First-principles data

intermetallic MgHfPt2Bi2 in Fdd2, Nb replacing Hf (Nb_Hf), 1 out of 4; DFT (r2SCAN); energy of substitution 1.73 eV
intermetallic IrCo7 in Fm-3m, Cu replacing Co (Cu_Co) (next to 12 Co), 1 out of 28; DFT-PBEsol; energy of substitution 0.23 eV
Pt3Au in Cmmm, Ga substituting for Au, 1 in 8; MACE-MPA-0 (machine-learned potential); energy of substitution -1.91 eV
Ba2AgIn3Sn4 in C222, Ga substituting for Sn (site 1 of 3), 1 in 12; PET-MAD-S 1.6 (machine-learned potential); energy of substitution -0.25 eV
Sn3Si5C6Ge2 in P1, Al replacing Si (Al_Si) (site 5 of 5), 1 out of 10; DFT (r2SCAN); energy of substitution -1.35 eV
TaNb3Al12 in P2/m, Ga substituting for Al (site 1 of 6), 1 in 24; DFT (LDA) (remark: doubtful: it includes the strain energy of another functional's geometry); energy of substitution 0.02 eV
Zr6B2CS3 in P-1, Br substituting for S (site 1 of 2), 1 in 9; DFT-PBEsol; energy of substitution 1.72 eV
Hg4SiSe6 in Cc, Bi replacing Si (Bi_Si), 1 out of 4; DFT (r2SCAN) (remark: doubtful: it includes the strain energy of another functional's geometry); energy of substitution 2.12 eV
Cd2Si2PAs3 in C2, Se replacing P (Se_P), 1 out of 4; hybrid DFT (HSE06) (remark: doubtful: it includes the strain energy of another functional's geometry); energy of substitution 0.84 eV
brownmillerite-type Ca2Al2O5, Pd replacing Al (Pd_Al) (4-fold site), 1 out of 8; hybrid DFT (HSE06) (remark: doubtful: it includes the strain energy of another functional's geometry); energy of substitution 8.85 eV
nickel bismuth selenide Ni3Bi2Se2 in C2/m, Pt replacing Ni (Pt_Ni) (site 1 of 3), 1 out of 12; AM05 (remark: doubtful: it includes the strain energy of another functional's geometry); energy of substitution -0.07 eV
niobium indium gallium boride Nb4InGaB2 in P-6m2, Cd replacing In (Cd_In), 1 out of 4; r²SCAN+rVV10; energy of substitution 0.77 eV